At the a mean-field microkinetic model on r²SCAN+rVV10//rev-vdW-DF2 (worse than guessing on published processes) level, thermal ALD of CoSi2 on Si-terminated CoSi2(111) from CoCp(CO)2, then Si2H6 (doses: 10 Pa for 2 s then 100 Pa for 10 s, with 5 s purges) (remark: this model missed its lab check; growth from the precursor alone may be false; the model has no sink for the precursor's carbon, so any that stays limits growth; no growth of CoSi2, with solid C favoured; that may be false, as this functional puts deposition too far uphill) shows a net growth per cycle (GPC) of Co at 200 °C of 0.00 atoms/nm², a net growth per cycle (GPC) of Si at 200 °C of 0.00 atoms/nm², a net growth per cycle (GPC) of Co at 300 °C of 0.00 atoms/nm², a net growth per cycle (GPC) of Si at 300 °C of 0.00 atoms/nm², a net growth per cycle (GPC) of Co at 400 °C of 0.019 atoms/nm² and a net growth per cycle (GPC) of Si at 400 °C of 0.038 atoms/nm². At the a mean-field microkinetic model on rev-vdW-DF2 (worse than guessing on published processes) level, thermally driven ALD of CoSi on cobalt/silicon-terminated CoSi(100), dosing the diazadiene complex [Co(iPr-dad)2] and then Si3H8 (doses: 10 Pa for 2 s then 100 Pa for 10 s, with 5 s purges, iPr-dad: 1,4-diisopropyl-1,4-diazabutadiene) (remark: this model missed its lab check; growth from the precursor alone may be false; the model has no sink for the precursor's carbon, so any that stays limits growth; no growth of CoSi, with solid Si3N4 favoured; that may be false, as this functional puts deposition too far uphill; not yet steady) shows a net growth per cycle (GPC) of Co at 100 °C of 0.0083 atoms/nm² and a net growth per cycle (GPC) of Si at 100 °C of 0.017 atoms/nm².